DFT (PBEsol) predicts that $\mathrm{Sn_{Pd}}$ in cubic PdSe$_2$ (1 in every 8 substituted) has a substitution energy of 0.7 eV.
PET-OMat-S (machine-learned potential) predicts that In substituting for Zn in Ba3Sr3AgZn2 (space group P31m) (1 in 6) (remark: doubtful: it relaxed to a cell whose proportions differ from the given one's by over 8%) has a substitution energy of -0.6 eV.
r2SCAN meta-GGA gives $\mathrm{Ta_{Zr}}$ (site 2 of 2) in monoclinic ordered ZrW$_{0.5}$Mo$_{0.5}$S$_4$ (space group Pm, No. 6) (1 in every 8 substituted) (remark: doubtful: it includes the strain energy of another functional's geometry) a substitution energy of 0.6 eV.
PET-OMat-S (machine-learned potential) gives $\mathrm{Sb_{Bi}}$ in trigonal Bi2 Fe1 Zr6 (space group P31m, No. 157) (1 in every 6 substituted) a substitution energy of -1.0 eV.
r2SCAN meta-GGA gives $\mathrm{Mn_{Si}}$ in 3C-SiC (1 in every 16 substituted) a substitution energy of 2.9 eV.
HSE06 hybrid DFT predicts that $\mathrm{Pt_{Cu}}$ in tetragonal Al1 Cu2 Ti3 (space group P4/mmm, No. 123) (1 in every 8 substituted) has a substitution energy of -2.1 eV.
SevenNet-0+D3(BJ) (machine-learned potential) predicts that B substituting for Cu in stannite Cu2CdSiTe4 (space group I-42m) (1 in 8) has a substitution energy of 1.6 eV.
HSE06 hybrid DFT predicts that $\mathrm{In_{Mg}}$ in hexagonal Au2 Mg1 Y1 (space group P6$_3$/mmc, No. 194) (1 in every 8 substituted) has a substitution energy of 0.1 eV.
r2SCAN meta-GGA predicts that $\mathrm{Ni_{Cu}}$ in monoclinic Co1 Cu1 Fe1 Ge2 (space group P2/c, No. 13) (1 in every 6 substituted) has a substitution energy of -0.3 eV.
SevenNet-0 (machine-learned potential) predicts that $\mathrm{Fe_{Mn}}$ in hexagonal Co1 Mn3 (space group P6$_3$/mmc, No. 194) (1 in every 18 substituted) has a substitution energy of -0.1 eV.
r²SCAN+rVV10 gives Nb substituting for Ta in TaSnPtS6 (space group P1) (1 in 4) (remark: doubtful: the cells may differ in a second way, such as a distortion that only some of them made, so their differences needn't come from the stated change) a substitution energy of -0.6 eV.
r2SCAN meta-GGA gives $\mathrm{B_{C}}$ (site 1 of 2) in orthorhombic C4 O4 Ru1 (space group Ibam, No. 72) (1 in every 16 substituted) (remark: doubtful: it includes the strain energy of another functional's geometry) a substitution energy of -0.1 eV.
WC predicts that Ge substituting for C (next to 1 Mo and 3 Si) in WMoSi3C5 (space group R3m) (1 in 20) (remark: doubtful: it includes the strain energy of another functional's geometry) has a substitution energy of 2.5 eV.
DFT (PBEsol) predicts that $\mathrm{Y_{Ta}}$ in rhombohedral Ba2 Bi1 O6 Ta1 (space group R$\bar{3}$, No. 148) (1 in every 4 substituted) (remark: doubtful) has a substitution energy of 2.5 eV.
PET-OMat-S (machine-learned potential) gives V substituting for Mn in MnCo2Al (space group Fm-3m) (1 in 8) a substitution energy of -0.6 eV.
r²SCAN-L predicts that Sn substituting for Al (next to 6 Al, 3 Ta and 3 Zr) in Zr3Ta3Al2C4 (space group P3m1) (1 in 6) (remark: doubtful: it includes the strain energy of another functional's geometry) has a substitution energy of -0.1 eV.
N12 gives Br substituting for S in CsLiFeS2 (space group Cmme) (1 in 12) (remark: doubtful: it includes the strain energy of another functional's geometry) a substitution energy of 0.5 eV.
r2SCAN meta-GGA predicts that $\mathrm{Pb_{Ga}}$ in chalcopyrite CuGaTe$_2$ (1 in every 8 substituted) has a substitution energy of 1.1 eV.
PET-OMat-S (machine-learned potential) predicts that $\mathrm{Mo_{Nb}}$ in hexagonal N3 Nb1 Ta2 (space group P$\bar{6}$, No. 174) (1 in every 6 substituted) has a substitution energy of 1.8 eV.
PET-OMat-S (machine-learned potential) predicts that $\mathrm{Al_{Si}}$ (3-fold site) in orthorhombic Ce1 Co1 Si2 (space group Cmcm, No. 63) (1 in every 16 substituted) has a substitution energy of 0.8 eV.
r2SCAN meta-GGA predicts that $\mathrm{Co_{In}}$ in TlSe-type In$_{0.5}$Ga$_{0.5}$Te (1 in every 8 substituted) (remark: doubtful: the cell's symmetry or starting geometry may have kept it from a lower structure) has a substitution energy of 3.1 eV.
r2SCAN meta-GGA predicts that $\mathrm{P_{S}}$ in orthorhombic Mg2 O1 S1 (space group Pmmn, No. 59) (1 in every 8 substituted) has a substitution energy of 3.4 eV.
SOGGA11 predicts that substitutional vanadium on the W site (7-fold site) in orthorhombic Mo1 O8 W2 (space group Amm2, No. 38) (1 in every 6 substituted) has a substitution energy of -0.4 eV.
r2SCAN meta-GGA predicts that $\mathrm{Cl_{As}}$ in cubic BAs (1 in every 27 substituted) has a substitution energy of 4.4 eV.